Simulation summary

## Tc4Os3Al in Pmma
r2SCAN results
net magnetization: 0.0 μB/atom

## In2SiTe5 in P4_2/m
r2SCAN+rVV10 results
net magnetization: 0.0 μB/atom

## GeSb2S7 in P1
r2SCAN+rVV10 results
net magnetization: 0.0 μB/atom

## YSi2N3 in C2/m
r2SCAN results
net magnetization: 0.0 μB/atom

## LaNi2NO5 in P1
r2SCAN+U results
net magnetization: 0.0 μB/atom

## ZnScNb2N5 in P4/mmm
r2SCAN results
net magnetization: 0.0 μB/atom

## Bi2PN in P1
r2SCAN+rVV10 results
net magnetization: 0.0 μB/atom

## NiPdAs in P4/nmm
r2SCAN results
net magnetization: 0.0 μB/atom

## V2B2O5 in P-1
r2SCAN+U results
net magnetization: 0.0 μB/atom

## PdHfO2 in R-3m
r2SCAN results
net magnetization: 0.0 μB/atom

## ScGa4N5 in R3m
r2SCAN results
net magnetization: 0.0 μB/atom

## Sr3GeBr2 in Immm
r2SCAN+rVV10 results
net magnetization: 0.0 μB/atom